r2SCAN meta-GGA predicts that SrV2O6 (strontium metavanadate) (space group No. 62) has a depth of the electron polaron state below the conduction band minimum of 1.32 eV, an electron self-trapping energy of 0.57 eV and a self-trapping energy E_ST of an electron polaron on a metal or metalloid atom of 0.57 eV.